Computed values

With N12, we obtain for the monoclinic Sn2SrTe3 (010) surface (space group C2/m) (6.8 Å film) a work function of 4.59 eV.
Calculations on the tetragonal PdRuZr2 (110) surface (space group P4/mmm) (4.6 Å film) with hybrid DFT (HSE06) yield a calculated band gap of 0.00 eV.